First-principles data

Compound, Case, Method, Remark, Result
gas-phase dissociative ionization e⁻ + AlCl(OMe) → Al(OMe)⁺ + Cl + 2 e⁻, -, PBE0-D3(BJ)//ωB97X-D3(BJ), not checked against measurements, 0 K thermochemical threshold energy 11.74 eV
gas-phase reaction MoH2(EtCp)2 → MoH2(EtCp) + EtCp, -, ωB97M-V//PBE0-D3(BJ), "not checked against measurements; unsure, as CCSD(T) disagrees; a ground state's spin is unsure", reaction enthalpy ΔrH at T = 298 K 480.9 kJ mol⁻¹
β-Ga2O3, "C incorporated on the O sublattice, threefold (two tetrahedral Ga neighbors) O site, neutral, C relaxed off the site", r²SCAN, -, on-site IFC of C (softest axis) 14.4 eV/Å²; intermediate principal value of the onsite force-constant tensor Φii of the carbon atom 25.1 eV/Å²; largest eigenvalue of the on-site force-constant matrix of C 27.1 eV/Å²
the gas-phase reaction CH3NC(CH3)NCO → CH3C(N)NCO + CH3, -, CCSD(T)//PBE0-D3(BJ), not checked against measurements, reaction enthalpy ΔrH at T = 298 K 330.2 kJ mol⁻¹